DFT results

PET-MAD-S 1.6 (machine-learned potential) run on LaTlSeTe in P-6m2 finished: atomic volume = 35 Å³ per atom
rSCAN run on Ca2Au5Al2 in P4/mmm (remark: doubtful) finished: density of states within about 0.2 eV of the Fermi energy = 0.396 states/eV per atom
MS2 run on bismuth oxytelluride in I4/mmm, under uniaxial strain of +0.5% in the [110] direction finished: density of states within about 0.2 eV of the Fermi energy = 0.058 states/eV per atom
GGA-PBEsol run on Mg2AuInS4 in I-42m, under biaxial strain of +1% in the (001) plane finished: theoretical minimum direct band gap = 1.077 eV